Computed values

Crystal; Case; Functional; Remark; in vacuo electronic energy contribution to the free energy of activation at 25 °C [kJ/mol]; Continuum solvation term of the activation Gibbs energy ΔG‡ at 25 °C [kJ/mol]; Contribution of the zero-point energy change to the free energy of activation at 25 °C [kJ/mol]; Thermal enthalpy correction to ΔG‡ (excluding ZPE) at 25 °C [kJ/mol]; Activation entropy term −TΔS‡ at 25 °C [kJ/mol]
the aqueous cleavage of the Si-O bond of SiF3-OSi(OH)F2 (a cluster model of SiO2) by HF2⁻; 3 further explicit waters, etchant at 1 mol/L, associative path; ωB97M-V/SMD//B3LYP-D4; this method missed its lab check; 75.7; -66.7; 2.0; -1.1; 3.3
B-O bond cleavage in B(OH)2-OSi(OH)3 (a borosilicate glass cluster model) by HF with H3O⁺ in aqueous solution; 3 further explicit waters, etchant at 1 mol/L, its parts already together, associative path; ωB97M-V/SMD//B3LYP-D4; this method missed its lab check; -56.2; 36.1; 9.2; -1.5; 59.0
aqueous cleavage of the Si-Si bond of SiH(NH2)2-SiH3 (a cluster model of silicon-rich nitride) by HF2⁻; 3 further explicit waters, etchant at 1 mol/L, associative path; ωB97M-V/SMD//B3LYP-D4; "this method missed its lab check; probably overstates the barrier, as another protonated group would leave first"; 24.6; 18.4; 2.4; -5.0; 15.4
the aqueous cleavage of the Si-O bond of Si(CH3)2-O in the ring Si(CH3)2O(SiH2O)2 (a cluster model of a low-k organosilicate) by water (helped by H3PO4); 3 further explicit waters, etchant at 1 mol/L, direct path with no adduct; ωB97M-V/SMD//B3LYP-D4; this method missed its lab check; 14.2; 19.2; 3.4; -0.9; 57.3
cleavage of the Y–O bond by HCl in water for the YF2(H2O)-OY(OH)2(H2O) cluster model of Y2O3; 3 further explicit waters, etchant at 1 mol/L, its parts already together, a path on which the metal first binds the new group; ωB97M-V/SMD//B3LYP-D4; "this method missed its lab check; rough, as its top isn't a saddle; the metal has fewer neighbors than in many solids, so may react far more easily than its film; the metal may hold too few waters; ωB97M-V's barriers on metals are below measured ones; forms with a further bridge, which can be much lower, were left out"; 43.0; -8.0; 7.1; -4.7; 9.4
wet chemical oxidation of the Si-Si bond in silicon (cluster model SiH2(SiH3)-SiH3) by aqueous HO2⁻; 3 further explicit waters, etchant at 1 mol/L, multistep oxidation; ωB97M-V/SMD//B3LYP-D4; this method missed its lab check; -80.5; 76.9; 3.9; 1.5; 47.0
aqueous-phase scission of the gallium–nitrogen bond in Ga(OH)2(H2O)-NHGa(OH)2(H2O) (a molecular model for GaN) by the H2PO4⁻ ion; 3 further explicit waters, etchant at 1 mol/L, a path on which the metal first binds the new group; ωB97M-V/SMD//B3LYP-D4; "this method missed its lab check; the metal has fewer neighbors than in many solids, so may react far more easily than its film; the metal may hold too few waters; ωB97M-V's barriers on metals are below measured ones; forms with a further bridge, which can be much lower, were left out"; -38.2; 89.7; -1.1; -3.5; 10.0
splitting of the Si–N linkage of Si(OSiH3)(NH2)2-NHSiH3 (a molecular model of silicon oxynitride) by the F⁻ anion in aqueous media; 3 further explicit waters, etchant at 1 mol/L, associative path; ωB97M-V/SMD//B3LYP-D4; "this method missed its lab check; ωB97M-V's Si-N barriers are far below those from measured etch rates"; -19.2; 25.5; 7.0; -4.0; 66.3
splitting of the Si(OH)-Si bond by HF2⁻ beneath the dimer of a water-solvated nine-atom Si(100) cage with dangling bonds saturated by hydrogen; 3 further explicit waters, etchant at 1 mol/L, associative path; ωB97M-V/SMD//B3LYP-D4; this method missed its lab check; -100.7; 110.8; -7.9; 0.4; 54.1
Si–N bond-breaking reaction between H2SO4 and Si(OH)3-NH2 (silicon nitride in the cluster approximation) under aqueous conditions; 3 further explicit waters, etchant at 1 mol/L, its parts already together, associative path; ωB97M-V/SMD//B3LYP-D4; "this method missed its lab check; ωB97M-V's Si-N barriers are far below those from measured etch rates"; -2.5; 52.5; -16.8; 5.3; -11.7
NH3-mediated Ga–N bond hydrolysis in Ga(OH)2(H2O)–NHGa(OH)2(H2O) (GaN cluster model) in water; 3 further explicit waters, etchant at 1 mol/L, hydrolysis; ωB97M-V/SMD//B3LYP-D4; "this method missed its lab check; the metal has fewer neighbors than in many solids, so may react far more easily than its film; the metal may hold too few waters; ωB97M-V's barriers on metals are below measured ones; forms with a further bridge, which can be much lower, were left out"; 63.0; 9.3; -8.9; -1.6; 3.2
the aqueous cleavage of the Si-O bond of SiF3-OSiH3 (a cluster model of SiO2) by water (helped by H2PO4⁻); 3 further explicit waters, etchant at 1 mol/L, associative path; ωB97M-V/SMD//B3LYP-D4; this method missed its lab check; -10.8; 66.9; -4.1; -0.7; -0.6
the aqueous cleavage of the Si-O bond of Si(OH)2F-OSi(OH)3 (a cluster model of SiO2) by H3PO4 with H3O⁺; 3 further explicit waters, etchant at 1 mol/L, its parts already together, associative path; ωB97M-V/SMD//B3LYP-D4; this method missed its lab check; -38.0; 20.1; 7.8; -6.4; 71.8
cleavage of the Al–N bond by NH3 in water for the Al(OH)2(H2O)-NHAl(OH)2(H2O) cluster model of AlN; 3 further explicit waters, etchant at 1 mol/L, a path on which the metal first binds the new group; ωB97M-V/SMD//B3LYP-D4; "this method missed its lab check; the metal has fewer neighbors than in many solids, so may react far more easily than its film; the metal may hold too few waters; ωB97M-V's barriers on metals are below measured ones; forms with a further bridge, which can be much lower, were left out"; 42.1; 28.7; -6.3; -2.1; 3.7
the aqueous cleavage of the Si-Cl bond of SiH3-Cl by water; 3 further explicit waters, in pure water, associative path; ωB97M-V/SMD//B3LYP-D4; this method missed its lab check; 45.9; -60.5; -0.5; -0.9; 38.2
reaction of Si(NHSiH3)2(NH2)-NHSiH3 (SiN cluster model) with liquid water to break the Si-N bond; 3 further explicit waters, in pure water, associative path; ωB97M-V/SMD//B3LYP-D4; "this method missed its lab check; ωB97M-V's Si-N barriers are far below those from measured etch rates"; 34.6; -6.4; 9.5; -2.9; 51.1
the aqueous cleavage of the Si-Ge bond of SiH2(OH)-GeH3 (a cluster model of SiGe) by F⁻; 3 further explicit waters, etchant at 1 mol/L, associative path; ωB97M-V/SMD//B3LYP-D4; "this method missed its lab check; rough, as its top isn't a saddle; ωB97M-V's barriers for Ge and SiGe are far above those from measured etch rates"; -43.8; 26.6; 9.4; -2.7; 57.2
cleavage of the In–O bond by HCl in water for the InF2(H2O)-OIn(OH)2(H2O) cluster model of In2O3; 3 further explicit waters, etchant at 1 mol/L, its parts already together, a path on which the metal first binds the new group; ωB97M-V/SMD//B3LYP-D4; "this method missed its lab check; the metal has fewer neighbors than in many solids, so may react far more easily than its film; the metal may hold too few waters; ωB97M-V's barriers on metals are below measured ones; forms with a further bridge, which can be much lower, were left out"; 14.9; 38.3; -2.4; -3.4; 6.0
H3O⁺-mediated hydrolysis of the Si–O bond of SiF3-OH in water; 3 further explicit waters, etchant at 1 mol/L, associative path; ωB97M-V/SMD//B3LYP-D4; "this method missed its lab check; probably too high, as the hydronium must stay beside the bond"; 128.1; -132.5; 13.8; -8.9; 69.8
the aqueous cleavage of the In-N bond of In(OH)2(H2O)-NHIn(OH)2(H2O) (a cluster model of InN) by acid hydrolysis with H3O⁺; 3 further explicit waters, etchant at 1 mol/L, hydrolysis; ωB97M-V/SMD//B3LYP-D4; "this method missed its lab check; the metal has fewer neighbors than in many solids, so may react far more easily than its film; the metal may hold too few waters; ωB97M-V's barriers on metals are below measured ones; forms with a further bridge, which can be much lower, were left out"; 81.8; -4.7; -3.3; -2.7; 6.0
NH3-mediated Mo–O bond hydrolysis in MoO2(OH)–OMoO2OH (MoO3 cluster model) in water; 3 further explicit waters, etchant at 1 mol/L, hydrolysis; ωB97M-V/SMD//B3LYP-D4; "this method missed its lab check; the metal has fewer neighbors than in many solids, so may react far more easily than its film; the metal may hold too few waters; ωB97M-V's barriers on metals are below measured ones; forms with a further bridge, which can be much lower, were left out"; 24.7; 21.5; -13.6; 0.7; -1.2
aqueous cleavage of the Si-Si bond of SiF-Si across the dimer of a nine-atom cage cut from Si(100) and capped with H (a cluster model of silicon) by HF; 3 further explicit waters, etchant at 1 mol/L, associative path; ωB97M-V/SMD//B3LYP-D4; this method missed its lab check; 56.9; -44.2; 3.8; 2.0; 47.9
cleavage of the Si–N bond by HF in water for the Si(NH2)3-N(CH3)SiH3 cluster model of SiCN; 3 further explicit waters, etchant at 1 mol/L, associative path; ωB97M-V/SMD//B3LYP-D4; "this method missed its lab check; probably overstates the barrier, as another protonated group would leave first; ωB97M-V's Si-N barriers are far below those from measured etch rates"; 24.0; 36.7; -14.2; -0.2; 0.0
HF-assisted hydrolysis of the Si–N bond in the silicon nitride cluster model Si(OH)3-NHSiH3 in aqueous solution; 3 further explicit waters, etchant at 1 mol/L, associative path; ωB97M-V/SMD//B3LYP-D4; "this method missed its lab check; ωB97M-V's Si-N barriers are far below those from measured etch rates"; 78.7; -14.9; -6.0; -2.1; 3.0